1. CuSc$_{3}$ [Immm], (010) slab, 4.8 Å film: HSE06 DOS near E$_{F}$ (about ±0.2 eV) 1.385 states/eV per atom
2. ZnScMg$_{2}$ [I4/mmm]: MACE-MPA-0 (machine-learned potential) bulk modulus B$_{0}$ 48 GPa
3. PdRh$_{8}$ [I4/mmm]: r2SCAN-L DOS near E$_{F}$ (about ±0.4 eV) 1.527 states/eV per atom
4. NbTiGe [I4/mmm], point defect W$_\text{Nb}$, 1 in 10: HSEsol DOS near E$_{F}$ (about ±0.4 eV) 0.410 states/eV per atom
5. Pd$_{2}$FeSeS [Ima2]: r2SCAN-L (remark: doubtful: it includes the strain energy of another functional's geometry) mixing energy relative to FePd$_{2}$Se$_{2}$ and FePd$_{2}$S$_{2}$ in the Ibam structure 5.703 meV per atom
6. GaCsSe$_{2}$ [C2/c]: LDA (remark: doubtful: it includes the strain energy of another functional's geometry) formation energy from the elements -1.03 eV atom⁻¹
7. CuNi$_{2}$Hf [I4/mmm], point defect Sc$_\text{Hf}$, 1 in 8: r2SCAN+rVV10 ΔE$_{sub}$ 0.21 eV
8. AgS$_{2}$ [Cc]: DD-r2SCANH calculated widest band gap in the vicinity of the Fermi level 2.830 eV, calculated HOMO-LUMO energy gap ΔE$_{HL}$ 2.830 eV